We ran DFT (r2SCAN) on Ta at a Σ = 13 (510)[001] symmetric tilt GB in body-centred cubic Mo (one solute per 0.76 nm² of GB, occupying the most loosely packed Mo site) (remark: this method missed its lab check) and found that its segregation energy relative to a substitutional site in bulk Mo (negative = favorable segregation) is -0.35 eV.
We ran DFT (r2SCAN) on a Ga atom (bonded to 4 O; to 5 O without the defect; 2.49 Å from the defect) at an O vacancy (charge 0; the missing O was bonded to 1 In, 2 Ga and 1 Zn; nearest metals Ga at 1.6 Å, In at 1.7 Å, Ga at 2.5 Å, Zn at 2.6 Å and In at 3.8 Å) in amorphous multicomponent oxide with In, Ga and Zn cations in a mole ratio of 1:2:1 (remark: not checked against measurements; a learned potential made the glass; with the core hole its sign may differ) and found that its initial-state Ga 1s core-level shift (CLS) from the mean Ga binding energy in the defect-free film is 0.14 eV and its Ga 1s BE shift (initial state only, same atom, defective minus pristine) is 0.03 eV.
We ran r2SCAN ΔSCF on r2SCAN+rVV10 geometries on a C atom (bonded to O and Mo; one of 3 alike) of intact adsorbed Mo(CO)6 on clean (110) surface of RuAl (adsorbed at a surface density of 1.00 × 10¹⁴ per cm²) (remark: not checked against measurements; at best metastable, as a reacted form is lower) and found that its chemical shift ΔEb of the C 1s photoelectron line after adding the work function of the surface without adsorbates, taking C attached to O and Mo in gas-phase Mo hexacarbonyl as zero is -2.75 eV, its initial-state part of the C 1s shift (relative to C bonded to O and Mo in gaseous hexacarbonylmolybdenum, after adding the adsorbate-free surface's work function) is -0.25 eV and its final-state (screening) part of the C 1s shift (relative to C bonded to O and Mo in gaseous hexacarbonylmolybdenum, after adding the adsorbate-free surface's work function) is -2.50 eV.
We ran r2SCAN+rVV10 on single Sr atom on freestanding pristine monolayer GaS (remark: this method missed its lab check) and found that its adsorption energy at the most stable site, relative to the isolated atom (positive = bound) is 1.84 eV, its transition-state energy for penetration relative to the free atom is 1.48 eV, its adsorption energy at the most stable site relative to bulk Sr, negative if more stable than the bulk is 0.14 eV and its ETS for penetration vs. bulk Sr is 3.46 eV.
When a Si dangling bond (backed by three Si, a centre of the Pb family) near the interface of SiO2 on Si0.75Ge0.25(110) strained to Si (0.7 Å into the Si0.75Ge0.25 from interface 2, total charge 0, reaction: Si• + H2 → Si-H + H) is calculated with LC-ωPBE (remark: one path at one site in one model; the released atom ends up bonded, not free; the same calculation in HSE06 missed its lab check), the forward energy barrier is 1.08 eV, the backward barrier is 0.51 eV and the reaction energy is 0.58 eV.
We ran one-shot HSE06 on r2SCAN+rVV10 orbitals and geometries on a free-standing (010) film of 6 cation layers cut from antipolar orthorhombic (Pbca) ZrO2 (indexed on a 10.1 × 5.3 × 5.1 Å cell, with 5 H2O taken up on each face per 51 Å² cell) (remark: not checked against measurements; some molecules are loosely bound and turn easily; sensitive to the arrangement of H) and found that its change in ionization potential relative to the bare film (from the bulk VBM, averaged over both surfaces) is -2.30 eV.
When interstitial Zn in a-SiCN:H with 21 at.% H (q = +2, EF = Eg/2 above the VBM, average of the lowest-energy sites of all cells) is calculated with DFT (r2SCAN) (remark: not checked against measurements; the glass is a bond-switching model; the guest binds to a flaw of the glass in some cells; the glass settled further in some cells), the dissolution energy relative to bulk Zn is 1.82 eV and the solution energy relative to a free Zn atom is 0.35 eV.
We ran transition-state theory on optB88-vdW//r2SCAN+rVV10 (no better than guessing on published processes) on the initial uptake of MoCl5 after the inhibitor thiophene (100 Pa; a layer with a one-molecule gap in each cell wherever it stays) on bare W(110) vs. amorphous Si₃N₄, NH₂ and NH densities 4.3 and 4.3 nm⁻² (10 Pa precursor partial pressure) (remark: r2SCAN+rVV10 missed its lab check on sticking probabilities; first steps on ideal surfaces, not a film's selectivity; one patch of a glass that a learned potential made; the slab has a lower form; this approach missed its lab check on selectivity; uptake on Si3N4 may be too high; uptake on W(110) may be too high) and found that its decadic logarithm of the uptake rate ratio r(W(110))/r(Si₃N₄) at 250 °C is 0.0, its decadic logarithm of the uptake rate ratio r(W(110))/r(Si₃N₄) at 400 °C is 0.0 and its decadic logarithm of the uptake rate ratio r(W(110))/r(Si₃N₄) at 550 °C is 0.4.
When monolayer GaSe-type GaTe on a polar monolayer of α-In2Se3 (1×1 on 1×1 cells, the polar layer strained to fit, the polar layer's dipole away from GaSe-type GaTe, which lies on its sixfold side) is calculated with HSE06 on r2SCAN+rVV10 geometries (remark: not checked against measurements), the valence band offset (GaSe-type GaTe's edge minus the polar layer's) is 1.233 eV, the valence band edge of GaSe-type GaTe relative to the vacuum below the polar layer is -4.471 eV, the conduction band offset (GaSe-type GaTe's edge minus the polar layer's) is 1.690 eV and the conduction band edge of GaSe-type GaTe relative to the vacuum below the polar layer is -2.303 eV.
When a lithium-on-gallium substitution in beta-Ga₂O₃ (space group No. 12) (ground-state configuration in each charge state) is calculated with DD-r2SCAN (remark: not checked against measurements), the defect relaxation volume in charge state -2 at EF = E_VBM is 3.2 Å³, the relaxation volume ΔV_rel of the -2 charge state, Fermi energy at the conduction band edge is -11.2 Å³, the slope of defect formation energy vs. (001) biaxial tensile strain, charge state -2, Fermi level at VBM is -66 meV/% and the strain derivative of the defect formation energy under uniaxial tension along [100], charge state -2, Fermi level at the VBM is -5 meV/%.
We ran HSE06 on r2SCAN geometries on an O atom (bonded to 1 In, 2 Ga and 1 Zn at 1.92 to 2.37 Å) in amorphous multicomponent oxide with In, Ga and Zn cations in a mole ratio of 3:2:1 (melt-quench model no. 1, without defects) (remark: such values missed their lab check; a learned potential made the glass) and found that its electric quadrupole coupling constant C_Q of the O-17 nucleus is 3.01 MHz.
When an O atom (bonded to 1 Ga and 2 Zn; 2.64 Å from the defect) at interstitial H (charge +1; as a hydroxyl; nearest metals Zn at 2.4 Å, Zn at 2.6 Å, Zn at 2.9 Å, In at 2.9 Å and In at 3.4 Å) in amorphous multicomponent oxide with In, Ga and Zn cations in a mole ratio of 1:1:2 is calculated with HSE06 on r2SCAN geometries (remark: such values missed their lab check; a learned potential made the glass), the electric quadrupole coupling constant C_Q of the O-17 nucleus is 3.63 MHz.
We ran RPBE//rev-vdW-DF2 on the reaction RuO(cymene)* → RuO* + cymene* on Ru(0001) (cymene: p-cymene) (remark: only an estimate, as no saddle converged) and found that its activation energy (Ea) relative to the adsorbed reactant state is 1.82 eV.
When the reaction Ta(CH3O)5(g) + 4 SiH3Cl(g) → TaSi2(s) + 2 SiCl2(g) + 5 CO(g) + 27/2 H2(g) is calculated with RPBE//rev-vdW-DF2 (remark: this method missed its lab check, putting depositions too far uphill), the electronic contribution to the reaction energy is 11.55 eV, the ΔG_rxn (200 °C, each gas at 1 bar) is 0.11 eV, the ΔG_rxn (300 °C, each gas at 1 bar) is -1.83 eV and the ΔG_rxn (400 °C, each gas at 1 bar) is -3.78 eV.
We ran HSE06-D3(BJ)//r2SCAN+rVV10 on the reaction Ru(tmm)(CO)3 → Ru(tmm)(CO)2* + CO (Ru(tmm)(CO)3 = tricarbonyl(trimethylenemethane)ruthenium) at a full inhibitor layer of CF3COOH (bound by CF3COOH + OH* → C2O2F3* + H2O; 3.4 per nm²) on amorphous SiO2 with 4.1 OH per nm² (1.45 nm² cell) (remark: not checked against measurements; one patch of a glass that a learned potential made; the slab has a lower form) and found that its reaction energy before product desorption, relative to the separated reactants is 1.67 eV.
When H atom transfer from adsorbed CH₃ to the Si-terminated CoSi₂(111) surface, leaving CH₂* is calculated with rev-vdW-DF2 (remark: not checked against measurements), the ΔrE for separately adsorbed species is 0.32 eV.
We ran DFT-PBEsol on h-BN-like Al₀.₈₃Sc₀.₁₇N with 12.5% Y substitution on the cation sublattice, layers constrained to be planar (zero stress, one Al₃₄Sc₈Y₆N₄₈ special quasirandom structure (SQS)) (remark: not checked against measurements) and found that its relative energy (wurtzite phase = 0) is 102.3 meV per formula unit.
We ran DFT (r2SCAN) on an O atom (bonded to 3 In and 1 Zn; 2.75 Å from the defect) at an O vacancy holding two H (charge +2; as one H on metal and a hydroxyl; the missing O was bonded to 2 In and 2 Zn; nearest metals Zn at 1.9 Å, Zn at 2.0 Å, In at 2.3 Å, In at 2.7 Å and Ga at 3.5 Å) in amorphous InGaZnO4 of low density (5.24 g/cm³) (remark: not checked against measurements; a learned potential made the glass; without the cell's charged background, about 0.2 eV higher per unit of positive charge; with the core hole its sign may differ) and found that its initial-state O 1s core-level shift (CLS) from the mean O binding energy in the defect-free film is 0.20 eV and its O 1s BE shift (initial state only, same atom, defective minus pristine) is 0.20 eV.
We ran rev-vdW-DF2 on Ta(CH₃NCH₂)/ε-TaN(101̄1) (N-terminated surface) and found that its longest C-N bond length in the adsorbate is 1.45 angstrom.
We ran ωB97M-V//ωB97X-D3(BJ) on gaseous CoCl2(NMe3) (name: dichloro(trimethylamine)cobalt) (remark: not checked against measurements; a ground state's spin is unsure) and found that its IE_ad (cation made up of loosely associated fragments) is 8.83 eV.
When LaNiGa2 (space group Cmmm) (r2SCAN structure, axes a < c < b) is calculated with DFT-PBEsol, the a-axis ρ₀λ figure of merit in the constant-mean-free-path approximation is 10.7 ×10⁻¹⁶ Ω m², the product of bulk resistivity and electron mean free path for current along b, with constant mean free path is 39.2 ×10⁻¹⁶ Ω m², the ρλ along the c axis at constant λ is 9.39 ×10⁻¹⁶ Ω m² and the product of bulk resistivity and electron mean free path ρ0λ (constant λ, conductivity averaged over directions) is 13.3 ×10⁻¹⁶ Ω m².
We ran PBEsol ΔSCF on r2SCAN+rVV10 geometries on a Br atom (bonded to Hf; accepting an H bond from O; one of 4 alike) of intact adsorbed HfBr4 on 4H-SiC(0001) with a monolayer of OH (one on each top Si site) (adsorbed at a surface density of 1.02 × 10¹⁴ per cm²) (remark: not checked against measurements; an idealized termination) and found that its Br 3d5/2 BE shift (reference: Br attached to Hf in HfBr₄ vapor) is -3.35 eV.
When the gas-phase dissociative ionization e⁻ + GaCl2(OPh) → GaCl2 + OPh⁺ + 2 e⁻ is calculated with B2GP-PLYP-D3(BJ)//ωB97X-D3(BJ) (remark: not checked against measurements), the thermodynamic energy threshold E_thr at 0 K is 11.56 eV.
When interstitial Cr in anatase TiO2 (space group I41/amd) is calculated with DD-RSH-CAM (remark: a lower state may be missing; less sure for a partly filled d or f shell; this method missed its lab check), the ε(+3/+4) − Ev is 2.24 eV, the Ec − ε(+3/+4) is 2.42 eV, the ε(+2/+3) − Ev is 3.84 eV and the Ec − ε(+2/+3) is 0.82 eV.
We ran hybrid DFT (HSE06) on an arsenic-on-hafnium substitution in monoclinic HfO₂ (charge 0, spin 1/2, about C1 symmetry, nucleus: Hf with 7 O at 2.03 to 2.24 Å, 3.69 Å from the atom with the most spin) (remark: this charge is never the stable one; the isotropic part lacks core polarization) and found that its Hf-177 isotropic HFCC is 12.1 MHz and its ¹⁷⁷Hf anisotropic hyperfine parameter b (A∥ = a + 2b) is 1.55 MHz.
We ran PBE0-D3(BJ) on r2SCAN+rVV10 geometries on the reaction Si-O + HF → Si-F + H-O of one molecule with one Si-O bond in amorphous SiO_x (x = 1.5) in a supercell of composition Si₄₄O₆₆ (lowest of all such bonds tested) (remark: the same calculation in r2SCAN+rVV10 missed its lab check on reaction energies; the glass is a bond-switching model) and found that its reaction energy relative to the gas-phase molecule and the pristine glass (negative = exothermic) is -0.54 eV.
We ran PBE0-D3(BJ) on gaseous [In(NEtMe)3]2 and found that its closest In-N separation between the central atom and its ligands is 2.038 angstrom, its maximum In-N distance between the central atom and its ligands is 2.252 angstrom, its IAO atomic charge at the In centre is 0.97 e, its Q_Bader of the central In is 1.64 e and its distance between the two central atoms is 3.236 angstrom.
When the gas-phase dissociation HNsBu2 → CH3CH2CH(CH3)NH + CH3CHCH2CH3 (parent molecule: di-sec-butylamine) is calculated with B2GP-PLYP-D3(BJ)//ωB97X-D3(BJ) (remark: not checked against measurements), the bond dissociation energy (BDE) at 0 K is 3.34 eV.
When the aqueous oxidation of the Si-Si bond of Si(SiH3)(PH2)(OH)-SiH3 (a cluster model of silicon with phosphorus) by peracetic acid (3 extra explicit H2O, [etchant] = 1 M, multistep oxidation pathway) is calculated with ωB97M-V/SMD//B3LYP-D4 (remark: this method missed its lab check), the in vacuo electronic energy contribution to the free energy of activation at 25 °C is 23.4 kJ mol⁻¹, the solvation contribution to the Gibbs free energy of activation (implicit solvent, 25 °C) is -0.2 kJ mol⁻¹, the ZPE part of the Gibbs barrier (25 °C) is 6.0 kJ mol⁻¹, the finite-temperature enthalpy correction to the Gibbs free energy barrier (without ZPVE) at 25 °C is -2.8 kJ mol⁻¹ and the entropic contribution (−TΔS‡) to the Gibbs free energy of activation at 25 °C is 62.1 kJ mol⁻¹.
We ran ωB97M-V//ωB97X-D3(BJ) on the reaction SiH₂FBr⁺(g) → SiH₂Br(g) + F⁺(g) (remark: not checked against measurements) and found that its ΔE of dissociation at 0 K is 13.19 eV.
We ran DLPNO-CCSD(T)/CBS//B3LYP-D4 plus ωB97M-V/SMD solvation on the aqueous oxidation of the Ge-Si bond of GeH3-SiH3 (a cluster model of SiGe) by H2O2 (3 further explicit waters, etchant at 1 mol/L, multistep oxidation) (remark: this method missed its lab check; the change with temperature is unreliable; ωB97M-V's barriers for Ge and SiGe are far above those from measured etch rates) and found that its log₁₀(k_TST/s⁻¹) per bond (80 °C, [etchant] = 1 M) is -9.7.
We ran r2SCAN+rVV10 on the LaNiO₃(001)/Pca2_1-Hf₀.₅Zr₀.₅O₂(001)/LaNiO₃(001) heterostructure in short circuit with NiO₂ electrode termination at both interfaces (8 cation planes thick, ordered alloy, cubic perovskite LaNiO3 strained to fit the film, abrupt single-domain model, polarization counted from cubic fluorite, at the interface that the polarization points away from) (remark: not checked against measurements; the electrode is strained by up to 6.2%; an electrode reconstructed) and found that its number of contacts per unit area between film O and electrode Ni atoms is 7.6 per nm², its min. contact length (film O to electrode Ni) is 1.76 angstrom, its average O(film)–Ni(electrode) contact distance is 1.76 angstrom, its number of contacts per unit area between film Hf and electrode O atoms is 3.8 per nm², its min. contact length (film Hf to electrode O) is 2.30 angstrom and its average Hf(film)–O(electrode) contact distance is 2.30 angstrom.